Compound; Space group; lab value; Method; Result
Mg2CoV2O8; Cmce; -; r2SCAN+U; "calculated density 3.91 g cm⁻³; signed distance to the hull of all other phases (positive above) -3 meV per atom"
Zr3ZnC; Cmcm; -; DFT-r2SCAN; "calculated density 6.56 g cm⁻³; signed distance to the hull of all other phases (positive above) -21 meV per atom; cohesion energy 5.82 eV/atom; total DOS at the Fermi energy 0.62 per eV per atom"
Y4TiN4; I4/m; -; DFT-r2SCAN; "calculated density 5.57 g cm⁻³; signed distance to the hull of all other phases (positive above) 138 meV per atom; cohesion energy 6.11 eV/atom; total DOS at the Fermi energy 0.36 per eV per atom"
orthorhombic BeSiN2; -; density 3.24 g/cm³ (298 K, X-ray); r2SCAN+rVV10; "calculated density 3.25 g cm⁻³; signed distance to the hull of all other phases (positive above) -150 meV per atom; cohesion energy 6.03 eV/atom"
Ti6Pb2O; P-3m1; -; DFT-r2SCAN; "calculated density 7.97 g cm⁻³; signed distance to the hull of all other phases (positive above) -4 meV per atom; cohesion energy 4.83 eV/atom; total DOS at the Fermi energy 0.77 per eV per atom"
Sc4Se3S; Pm-3m; -; DFT-r2SCAN; "calculated density 4.73 g cm⁻³; signed distance to the hull of all other phases (positive above) 67 meV per atom; cohesion energy 5.19 eV/atom; total DOS at the Fermi energy 0.58 per eV per atom"
Sm3Hg8; R-3m; -; r2SCAN+rVV10; "calculated density 13.12 g cm⁻³; signed distance to the hull of all other phases (positive above) 23 meV per atom; total DOS at the Fermi energy 0.38 per eV per atom"
Ca4SbBr5; Cmmm; -; r2SCAN+rVV10; "calculated density 3.50 g cm⁻³; signed distance to the hull of all other phases (positive above) 33 meV per atom; cohesion energy 3.92 eV/atom"
Sc3Pd4; R-3; -; DFT-r2SCAN; "calculated density 7.63 g cm⁻³; signed distance to the hull of all other phases (positive above) -5 meV per atom; cohesion energy 4.99 eV/atom; total DOS at the Fermi energy 0.48 per eV per atom"
Rb2NiO2; I4/mmm; -; r2SCAN+U; "calculated density 3.85 g cm⁻³; signed distance to the hull of all other phases (positive above) -57 meV per atom"
Na2ZnPtO4; P2/c; -; DFT-r2SCAN; "calculated density 7.02 g cm⁻³; signed distance to the hull of all other phases (positive above) -3 meV per atom; cohesion energy 4.00 eV/atom"
Sc3AsTe3; P21/m; -; DFT-r2SCAN; "calculated density 5.19 g cm⁻³; signed distance to the hull of all other phases (positive above) 52 meV per atom; cohesion energy 4.54 eV/atom; total DOS at the Fermi energy 0.10 per eV per atom"
LaMg2ZnP3; P63/mmc; -; DFT-r2SCAN; "calculated density 3.62 g cm⁻³; signed distance to the hull of all other phases (positive above) -4 meV per atom; cohesion energy 3.71 eV/atom"
MnCu; P4/mmm; -; DFT-r2SCAN; "calculated density 7.38 g cm⁻³; signed distance to the hull of all other phases (positive above) 64 meV per atom; cohesion energy 3.59 eV/atom; total DOS at the Fermi energy 0.40 per eV per atom"
VMo2O6; P42/mnm; -; r2SCAN+U; "calculated density 5.70 g cm⁻³; signed distance to the hull of all other phases (positive above) 14 meV per atom; total DOS at the Fermi energy 0.20 per eV per atom"
ZnBeTe2; P-4m2; -; DFT-r2SCAN; "calculated density 5.35 g cm⁻³; signed distance to the hull of all other phases (positive above) 19 meV per atom; cohesion energy 2.95 eV/atom"
Ca4Ni2RuC5; C2/m; -; DFT-r2SCAN; "calculated density 3.78 g cm⁻³; signed distance to the hull of all other phases (positive above) 40 meV per atom; cohesion energy 5.37 eV/atom; total DOS at the Fermi energy 0.39 per eV per atom"
Sc2C; P-3m1; -; DFT-r2SCAN; "calculated density 3.12 g cm⁻³; signed distance to the hull of all other phases (positive above) 27 meV per atom; total DOS at the Fermi energy 0.44 per eV per atom"
Ho3Tm2S6; C2/m; -; DFT-r2SCAN; "calculated density 7.07 g cm⁻³; signed distance to the hull of all other phases (positive above) 2 meV per atom; total DOS at the Fermi energy 0.34 per eV per atom"
Ba3Ti3O6(BO3)2; P31m; -; DFT-r2SCAN; "calculated density 4.95 g cm⁻³; cohesion energy 6.55 eV/atom"
ThTiO4; I41/a; -; DFT-r2SCAN; "calculated density 7.27 g cm⁻³; signed distance to the hull of all other phases (positive above) 17 meV per atom; cohesion energy 7.39 eV/atom"
Ag2ZnSiTe4; I-4; -; DFT-r2SCAN; "calculated density 5.69 g cm⁻³; signed distance to the hull of all other phases (positive above) -7 meV per atom; cohesion energy 2.85 eV/atom"
chalcopyrite CdGeP2; I-42d; density 4.48 g/cm³ (chalcopyrite); DFT-r2SCAN; "calculated density 4.57 g cm⁻³; signed distance to the hull of all other phases (positive above) -18 meV per atom; cohesion energy 3.10 eV/atom"
NaAuGe; Imm2; -; DFT-r2SCAN; "calculated density 8.07 g cm⁻³; signed distance to the hull of all other phases (positive above) -46 meV per atom; cohesion energy 3.12 eV/atom; total DOS at the Fermi energy 0.26 per eV per atom"
Ga3AlSb4; P-43m; -; r2SCAN+rVV10; "calculated density 5.24 g cm⁻³; signed distance to the hull of all other phases (positive above) 2 meV per atom; cohesion energy 3.21 eV/atom"
Gd3As2Te; C2/m; -; DFT-r2SCAN; "calculated density 7.69 g cm⁻³; signed distance to the hull of all other phases (positive above) 12 meV per atom; cohesion energy 5.08 eV/atom; total DOS at the Fermi energy 0.31 per eV per atom"
rhombohedral Ni3Se2; R32; density 7.2 g/cm³ (rhombohedral, pycnometer); DFT-r2SCAN; "calculated density 7.46 g cm⁻³; signed distance to the hull of all other phases (positive above) -10 meV per atom; cohesion energy 4.09 eV/atom; total DOS at the Fermi energy 0.43 per eV per atom"
Te2SO7; Pmn21; density 4.61 g/cm³ (calculated from X-ray cell); r2SCAN+rVV10; "calculated density 4.65 g cm⁻³; signed distance to the hull of all other phases (positive above) -45 meV per atom; cohesion energy 4.07 eV/atom"
δ-WN; P-6m2; density 15940 kg/m³, or 15.94 g/cm³ (hexagonal); DFT-r2SCAN; "calculated density 16.13 g cm⁻³; signed distance to the hull of all other phases (positive above) 326 meV per atom; cohesion energy 6.53 eV/atom; total DOS at the Fermi energy 0.49 per eV per atom"
LiAu3Cd; C2/c; -; DFT-r2SCAN; "calculated density 13.73 g cm⁻³; signed distance to the hull of all other phases (positive above) 12 meV per atom; cohesion energy 2.91 eV/atom; total DOS at the Fermi energy 0.27 per eV per atom"
LaY2OsSi2; Pnma; -; DFT-r2SCAN; "calculated density 6.56 g cm⁻³; signed distance to the hull of all other phases (positive above) 88 meV per atom; cohesion energy 5.59 eV/atom; total DOS at the Fermi energy 0.61 per eV per atom"
La3Ir; Pnma; -; DFT-r2SCAN; "calculated density 7.94 g cm⁻³; signed distance to the hull of all other phases (positive above) -3 meV per atom; cohesion energy 5.26 eV/atom; total DOS at the Fermi energy 0.98 per eV per atom"